Computed values

bare Co(0001), Co atom (in C5H5Co; bonded to 5 C, and to 3 Co of the surface) of the adsorbed product of the step Co(C5H5)(CO)* → Co(C5H5)* + CO* (earlier: CoCp(CO)2 dissociates at its bond to CO), coverage 1.19 per nm²; r²SCAN on r²SCAN+rVV10 geometries (remark: the product may have lower forms); ground-state Bader charge of Co: 0.32 e; Bader charge of Co with the core hole (hole charge included): 0.19 e; on-site spin magnetic moment μs of Co (ground state, no core hole): 1.82 μB; local spin moment ms(Co) with the core hole present: 0.67 μB; increase in the adsorbate's Bader electron population with the core hole (an overestimate of the charge transfer): 1.04